Simulation summary

[r2SCAN meta-GGA] Rh5Ge3 (P63/mcm), (0001) surface (remark: on (0001), next to Rh): energy of dissociatively adsorbed CH4 with adjacent fragments, using the r²SCAN functional = 0.40 eV
[r2SCAN meta-GGA] Ru2GaAs (P21), (100) surface (remark: on (100), next to Ru): energy of dissociatively adsorbed CH4 with adjacent fragments, using the r²SCAN functional = 0.39 eV
[r2SCAN meta-GGA] L21 Ru2MnSi, (110) slab (remark: on (110), nearest to Mn and Ru): energy of dissociatively adsorbed CH4 with adjacent fragments, using the r²SCAN functional = -0.54 eV
[r2SCAN meta-GGA] La3BeAlO7 (P63), (11-20) slab (remark: on (11−20), C next to La, H to O): energy of dissociatively adsorbed CH4 with adjacent fragments, using the r²SCAN functional = 0.70 eV
[r2SCAN meta-GGA] Ra5N3 (R-3m), (0001) slab (remark: on the second side of (0001), C next to Ra, H to N): energy of dissociatively adsorbed CH4 with adjacent fragments, using the r²SCAN functional = -0.37 eV
[r2SCAN meta-GGA] Th3Pt3Sb4 (I-43d), (110) slab (remark: on (110), C next to Th, H to Pt and Th): energy of dissociatively adsorbed CH4 with adjacent fragments, using the r²SCAN functional = 0.21 eV
[r2SCAN meta-GGA] Ti2Nb3Al2Si2 (Pnma), (101) surface (remark: on (101), C next to Nb and Ti, H to Al and Nb): energy of dissociatively adsorbed CH4 with adjacent fragments, using the r²SCAN functional = -0.70 eV
[r2SCAN meta-GGA] Y2RuIr (Pmma), (001) surface (remark: on the first side of (001), C next to Y, H to Ir): energy of dissociatively adsorbed CH4 with adjacent fragments, using the r²SCAN functional = -0.21 eV
[r2SCAN meta-GGA] Co4AlSi3 (R3), (10-11) surface (remark: on the CoAl side of (10−11), next to Al and Co): energy of dissociatively adsorbed CH4 with adjacent fragments, using the r²SCAN functional = -0.08 eV
[r2SCAN meta-GGA] Os4GeSi3 (P21), (100) surface (remark: on (100), next to Os): energy of dissociatively adsorbed CH4 with adjacent fragments, using the r²SCAN functional = -0.13 eV
[r2SCAN meta-GGA] Ag2CdSiSe3S (Cm), (010) slab (remark: on (010), C next to Ag and Cd, H to Se): energy of dissociatively adsorbed CH4 with adjacent fragments, using the r²SCAN functional = 0.97 eV
[r2SCAN meta-GGA] MgB4 (Pnma), (100) slab (remark: on (100), nearest to B and Mg): energy of dissociatively adsorbed CH4 with adjacent fragments, using the r²SCAN functional = 1.33 eV
[r2SCAN meta-GGA] TaMoBC (Cmcm), (010) slab (remark: on (010), C next to Ta, H to C): energy of dissociatively adsorbed CH4 with adjacent fragments, using the r²SCAN functional = 0.57 eV
[r2SCAN meta-GGA] Sc5Ir3 (P63/mcm), (0001) slab (remark: on (0001), C next to Sc, H to Ir): energy of dissociatively adsorbed CH4 with adjacent fragments, using the r²SCAN functional = -0.47 eV
[r2SCAN meta-GGA] Ba6HfO8 (Fm-3m), (111) slab (remark: on (111), C next to Ba, H to O): energy of dissociatively adsorbed CH4 with adjacent fragments, using the r²SCAN functional = 0.01 eV
[r2SCAN meta-GGA] RbW5ReAsTe7 (P1), (001) slab (remark: on the Rb side of (001), C next to Re, H to As and Re): energy of dissociatively adsorbed CH4 with adjacent fragments, using the r²SCAN functional = 0.54 eV